[LDA] Sn2Si2CGe3 (R3m): DOS near E_F (about ±0.2 eV) = 0.193 states/eV per atom
[PBE] Ni₃O₄ (Fd3̄m, No. 227): magnetization M = 0.00 Bohr magnetons per atom
[r2SCAN] Au₃Cu₃Sn₂ (P6̄m2, No. 187), ε_biax = +2% in the (0001) plane, all other strains zero: DOS near E_F (about ±0.2 eV) = 0.266 states/eV per atom, strain energy E_s = 7.929 meV atom⁻¹, average in-plane stress (tensile positive) = 3.560 GPa
[r2SCAN] ZrTiTa₂Si₂ (Amm2, No. 38), external pressure of 12 GPa: maximum distance from Si to its first-shell neighbors = 2.895 Å, volume strain ε_V = -6.727 %
[SevenNet-0 (machine-learned potential)] CsNbSe₃ (Pm3̄m, No. 221): Hill-averaged shear modulus G_H = 22.12 GPa, Young's modulus E in the Hill approximation = 58.77 GPa, elastic stiffness constant C11 = 97.98 GPa, elastic stiffness constant C12 = 36.59 GPa, elastic stiffness constant C44 = 17.73 GPa, Poisson's ratio (Voigt–Reuss–Hill average) = 0.328
[r2SCAN] LaIr3Si2 (P6/mmm), at 2.5 GPa: DOS near E_F (about ±0.2 eV) = 0.233 states/eV per atom
[PET-MAD-S 1.6 (machine-learned potential)] zinc-blende GaAs (F-43m): ΔE_f = -0.44 eV atom⁻¹ [lab value: formation enthalpy -71 kJ/mol (298 K)]
[r2SCAN] BaCaNb₂O₆ (P4/mmm, No. 123): volume per atom = 13.3 Å³/atom
[PBE] ScBSe3 (I-4m2), +1.5% biaxial strain in the (001) plane: a-axis lattice constant = 3.679 Å, unit-cell parameter c = 15.63 Å, calculated density = 4.596 g cm⁻³, average nearest-neighbor distance ⟨d_NN⟩ = 2.348 Å, d_min(B–first shell) = 2.180 Å, maximum distance from B to its first-shell neighbors = 2.180 Å
[LDA+U] K2AgFeF6 (Fm-3m) (remark: not the ground state): volume per atom = 14.6 Å³/atom
[PBEsol] Cu₄BN₂Cl (P4/mmm, No. 123) (remark: without LO-TO splitting): ω_max(Γ) = 1337 cm⁻¹
[PBE+D3(BJ)] HfPtS₄ (P2/m, No. 10), -0.8% (001) biaxial strain (remark: doubtful): m_h* (harmonic average over directions) = 0.582 m0
[PBE] HfSe₂O₆ (P2₁/c, No. 14) (remark: without LO-TO splitting): ω_max(Γ) = 889 cm⁻¹
[PBEsol] ordered Sn₀.₅Ge₀.₅ (F222, No. 22), -2.4% (100) biaxial strain (remark: doubtful): strain energy E_s = 10.65 meV atom⁻¹
[PBEsol] AlFeP₂S₆, two-dimensional structure, uniaxial strain of -2.4% parallel to the shortest primitive vector: magnetization M = 0.30 Bohr magnetons per atom
[LDA] Ti₄S₄Te₃Se, two-dimensional structure: average nearest-neighbor distance ⟨d_NN⟩ = 2.470 Å, distance between the outermost atomic planes = 3.190 Å, a-axis lattice constant = 6.872 Å, average nearest-neighbor distance at the 6-coordinate Ti site = 2.530 Å
[LDA] ZrW₂TiSi₄ (Pmm2, No. 25): DOS near E_F (about ±0.2 eV) = 0.457 states/eV per atom
[BLYP] SrHfSi₃O₉ (P6̄c2, No. 188): electron effective mass m* = 0.49 m0
[PBE] A15 Ta₃Ge: DOS near E_F (about ±0.2 eV) = 1.085 states/eV per atom
[PET-MAD-S 1.6 (machine-learned potential)] TiSi (titanium monosilicide) (Cmmm, No. 65), [001] axis strained by -2.4%, remaining dimensions unchanged: min. optical phonon freq. at Γ (imag. as negative) = 169.7 cm⁻¹
[LDA] CdZn4Te5 (I-4m2), +0.5% biaxial strain in the (001) plane: strain energy E_s = 0.271 meV atom⁻¹, average in-plane stress (tensile positive) = 0.294 GPa
[LDA] TaNb₃As₂Bi₂ (Pmm2, No. 25), uniaxial [001] strain of +3%: strain energy E_s = 6.605 meV atom⁻¹, uniaxial tensile stress (negative in compression) = 3.494 GPa
[PBEsol] TiAgSi₂ (P4/nmm, No. 129): ΔE_f = -0.33 eV atom⁻¹
[PBEsol] GaAlN2 (R3m): a-axis lattice constant = 3.139 Å, unit-cell parameter c = 15.38 Å, calculated density = 4.736 g cm⁻³, average nearest-neighbor distance ⟨d_NN⟩ = 1.905 Å, smallest separation between any gallium atom and another atom = 1.936 Å